First-principles data

- Bi1 Ca1 Cl1 O2 (P2<sub>1</sub>/m), interstitial chlorine (Cl<sub>i</sub>) diffusion, ion charge: -1, path: the easiest: HSE06 on a learned potential's paths migration barrier 0.02 eV
- B1 N1, interstitial chlorine (Cl<sub>i</sub>) diffusion, zinc-blende, 1+ charge state: HSE (remark: this method missed its lab check) ΔE<sub>m</sub> for three-dimensional migration 2.86 eV